rev-vdW-DF2//r2SCAN+rVV10 gives the etch step (*O)SiF3 + NH3(g) → *OH + SiF3(NH2)(g) (NH3 breaking the last Si-O back bond; once the site has reacted with 1 HF) on geminal-silanol-terminated α-quartz SiO2(0001) (9.7 OH nm⁻²) (lateral cell size: 1.44 nm²) (remark: r2SCAN+rVV10 missed its lab check on barriers; a higher saddle may lie on the way) an activation energy from the adsorbed state of 1.21 eV, a saddle-point energy relative to the separated-reactant asymptote of 0.44 eV and a reverse activation energy from an intermediate of 0.67 eV. r2SCAN+rVV10 gives the reaction SiH2(g) + CH3* → CH2(SiH3)* (insertion in a surface bond) at a surface Si atom at a step's edge on H-covered 4H-SiC(000-1) with bilayer steps, apart from the reacting sites (H bonded to a neighbouring Si, A = 2.62 nm² per cell) (remark: not checked against measurements) an activation energy from the adsorbed state of 0.88 eV and a barrier for the reverse reaction of 2.97 eV. rev-vdW-DF2//r2SCAN+rVV10 predicts that the reaction MoO2Cl2 → MoO2Cl* + Cl* (dissociative adsorption) on Ti(0001) clean surface (1.19 nm² simulation cell) (remark: r2SCAN+rVV10 missed its lab check on barriers; a higher saddle may lie on the way; a lower path may exist; its electronic state is in doubt; other bonds change too; r2SCAN+rVV10's magnetism here may be an artefact; the saddle covers only a later part of the step) has an activation energy from the start of the reaction path of 0.07 eV, a ΔETS with reactants at infinite separation as reference of -9.25 eV and a barrier for the reverse reaction of 0.23 eV. rev-vdW-DF2 on r2SCAN+rVV10 geometries gives the reaction Si-C + HBr → Si-Br + H-C of one molecule with one Si-C bond in a-SiCN:H with 39 at.% H (modeled as Si36N22C28H54) (at the bond site of the lowest-energy saddle point identified) (remark: barely checked against measurements; the glass is a bond-switching model; probably about 0.2 eV too low, to judge by coupled cluster on molecules; the molecule may have easier ways to react) a barrier height from the molecule's lowest-energy configuration adjacent to the bond of 0.34 eV. r2SCAN+rVV10 predicts that the reaction Bi (second layer) + Si (top layer) → Bi (top layer) + Si (second layer) (direct exchange between the top two layers; the two bonded atoms swap places directly, with no adatom or vacancy to help) on bare Si(001)-(2×1) surface, biaxial strain −1.5% (2.29 nm² simulation cell) (remark: not checked against measurements) has an activation energy referenced to an intermediate of 0.57 eV and a barrier for the reverse reaction of 2.00 eV. HSE06-D3(BJ)//r2SCAN+rVV10 gives the reaction OH* + EtSH → SEt* + H2O (surface group's replacement) on anatase TiO2(001) with a terminal hydroxyl coverage of 4.7 OH/nm² (1.28 nm² simulation cell) (remark: not checked against measurements; the barrier may be largely the molecule's release from another site) an activation energy from the adsorbed state of 0.95 eV, a ΔETS with reactants at infinite separation as reference of 0.19 eV, a reverse reaction barrier relative to the adsorbed product state of 0.26 eV and an effective energy barrier including the desorption step (largest climb from any state to any later state) of 0.95 eV. rev-vdW-DF2//r2SCAN+rVV10 predicts that the reaction GeH3* → GeH2* + H* (decomposition of an adsorbed fragment; the group's H moves to a surface Si atom that is two bonds from its site, and its Ge atom bonds to a surface Si atom that is three or more bonds from its site) at the two atoms of one dimer (Si-GeH3 and Si-H) on otherwise clean Si(001)-2×1, with one Ge atom just under the site (2.36 nm² cell) (remark: r2SCAN+rVV10 missed its lab check on barriers; a lower path may exist; other bonds change too; the saddle covers only part of the step; the saddle may be that of another motion) has an activation barrier of 1.02 eV. optB88-vdW//r2SCAN+rVV10 predicts that the reaction HexSH → C6H13S* + H* (by S-H scission; HexSH = hexanethiol) on amorphous Al2O3 with 7.2 OH per nm² (1.11 nm² cell) (remark: r2SCAN+rVV10 missed its lab check on barriers; crowded by its periodic images; one patch of a glass that a learned potential made; the slab has a lower form) has an activation barrier from the adsorbed state of 0.84 eV. optB88-vdW//r2SCAN+rVV10 gives the reaction MoOCl3* + H2 → MoHOCl2* + HCl on NH2/NH3-terminated AlN(0001) (75%/25% of top-layer Al sites) after N-H* + MoOCl4 → N-MoOCl3* + HCl (1.00 nm² periodic slab model) (remark: not checked against measurements; the polar slab has an unscreened field; the precursor's own reaction is doubtful; the reference surface relaxed to a lower form) an activation barrier from the adsorbed state of 0.93 eV, a ΔE‡ relative to the separated reactants of 0.83 eV, an E(adsorbed products) − E(separated reactants) of 0.84 eV, an overall reaction energy, separated reactants to separated products of 1.43 eV and a gaseous product desorption energy of 0.58 eV. RPBE//r2SCAN+rVV10 predicts that the reaction O-H* + TiCl4 → O-TiCl3* + HCl (first ligand exchange) on hydroxylated m-HfO2(-111) (2.3 terminal OH nm⁻², 2.3 bridging OH nm⁻²) (1.31 nm² simulation cell) (remark: r2SCAN+rVV10 missed its lab check on barriers; a lower path may exist) has an activation energy from the adsorbed state of 0.63 eV, a ΔETS with reactants at infinite separation as reference of 0.50 eV and a reverse reaction barrier relative to the adsorbed product state of 0.83 eV. HSE06-D3(BJ)//r2SCAN+rVV10 with a ωB97M-V cluster correction gives the etch step (*Si)GeH(OH)2 + HCl(g) → *SiH + GeHCl(OH)2(g) (HCl breaking the last Ge-Si back bond) on Si(111) with a monolayer of H (one on each outermost Si atom) (lateral cell size: 1.15 nm²) (remark: r2SCAN+rVV10 missed its lab check on barriers) an activation energy from the adsorbed state of 1.79 eV, a saddle-point energy relative to the separated-reactant asymptote of 1.47 eV and an activation energy of the reverse reaction starting from the adsorbed products of 2.00 eV. rev-vdW-DF2 on r2SCAN+rVV10 geometries gives the reaction Si-C + NH3 → Si-NH2 + H-C of one molecule with one Si-C bond in amorphous SiBCN containing 8 atomic percent hydrogen (modeled as Si28B24N54C8H10) (at the bond site of the lowest-energy saddle point identified) (remark: barely checked against measurements; the glass is a bond-switching model; this glass's gap and easiest reactions may be those of defects; probably about 0.2 eV too low, to judge by coupled cluster on molecules; the attacked bond doesn't fully break) a barrier height from the molecule's lowest-energy configuration adjacent to the bond of 1.39 eV. RPBE//r2SCAN+rVV10 gives the ligand transfer F* + Sn(acac)2 → acac* + SnF(acac), which hands acac to a top La atom (originally bonded to 9 F) on (0001)-oriented LaF3 surface (in-plane supercell area: 1.33 nm2) (remark: r2SCAN+rVV10 missed its lab check on barriers; a higher saddle may lie on the way; a lower path may exist; the saddle covers only a later part of the step) an activation energy from the adsorbed state of 0.25 eV and a saddle-point energy relative to the separated reactants of 0.92 eV. rev-vdW-DF2//r2SCAN+rVV10 gives the reaction [C5H4N]* + Ru(dmbd)(CO)3 → [C5H4N]Ru(dmbd)(CO)2* + CO (Ru(dmbd)(CO)3 = tricarbonyl(2,3-dimethylbutadiene)ruthenium) at a full inhibitor layer of pyridine (bound by pyridine → C5H4N* + ½ H2; 4.5 per nm²) on bare TiN(100) surface (1.78 nm² periodic slab model) (remark: not checked against measurements; a structure isn't fully relaxed; from a constrained structure, not a true saddle; its electronic state is in doubt) an activation barrier from the adsorbed state of 6.31 eV. HSE06-D3(BJ)//r2SCAN+rVV10 gives the reaction NH2* + H* → NH3(g) (recombinative desorption) at two neighbouring top atoms (Ga-NH2 and Ga-H) on GaN(0001) under −3.0% lateral strain with an adlayer of hydrogen outside the reaction site (0.75 ML H coverage, 0.99 nm² surface cell) (remark: r2SCAN+rVV10 missed its lab check on barriers; the surface rearranged as it relaxed) an activation barrier of 1.84 eV, a reverse reaction barrier relative to the adsorbed product state of 0.46 eV and an effective energy barrier including the desorption step (largest climb from any state to any later state) of 3.09 eV. r2SCAN+rVV10 predicts that the reaction Ru(tmm)(CO)3 → Ru(tmm)(CO)2* + CO* (Ru(tmm)(CO)3 = tricarbonyl(trimethylenemethane)ruthenium) on clean Ir(111) surface (1.02 nm² periodic slab model) (remark: this method missed its lab check on barriers; the adsorbed molecule has a nearly broken bond) has an activation barrier from the adsorbed state of 0.40 eV. rev-vdW-DF2//r2SCAN+rVV10 predicts that the reaction Cl* + H* → HCl (ligand's removal by adsorbed hydrogen; following HCl → Cl* + H*) on Ru(0001) clean surface (1.01 nm² simulation cell) (remark: not checked against measurements) has an activation barrier of 1.99 eV, a reverse reaction barrier relative to the adsorbed product state of 0.00 eV and an effective energy barrier including the desorption step (largest climb from any state to any later state) of 2.34 eV. rev-vdW-DF2//r2SCAN+rVV10 gives the reaction MoO2Cl2 → MoOCl2* + O* at a full inhibitor layer of butylphosphonic acid (bound by BuPO3H2 → PC4H10O3* + ½ H2; 5.9 per nm²) on clean Mo(110) surface (1.54 nm² periodic slab model) (remark: not checked against measurements; a structure isn't fully relaxed; from a constrained structure, not a true saddle; its electronic state is in doubt; the adsorbed precursor is ionized, so this holds only at about one per cell; the inhibitors move aside, over an unknown barrier) an activation barrier from the adsorbed state of 5.47 eV. rev-vdW-DF2//r2SCAN+rVV10 gives the reaction Sb(CH3)3(g) → Sb(CH3)2* + CH3* (dissociative adsorption) at two bonded surface atoms (bare Ge and bare Ge) on Ge(110) surface with all other surface sites capped by H (1.36 nm² simulation cell) (remark: r2SCAN+rVV10 missed its lab check on barriers; a higher saddle may lie on the way) an activation energy from the adsorbed state of 1.45 eV, a ΔETS with reactants at infinite separation as reference of 0.49 eV and a barrier for the reverse reaction of 2.26 eV. rev-vdW-DF2//r2SCAN+rVV10 gives the reaction AcOH → OAc* + H* (by O-H scission, opening one of the surface's Si-N bonds; AcOH = acetic acid) on β-Si3N4(0001) with surface group densities of 6.0 nm⁻² (OH) and 6.0 nm⁻² (NH) (1.50 nm² periodic slab model) (remark: r2SCAN+rVV10 missed its lab check on barriers; a higher saddle may lie on the way; a lower path may exist; the slab has a lower form) an activation barrier from the adsorbed state of 1.77 eV and a ΔE‡ relative to the separated reactants of 1.04 eV.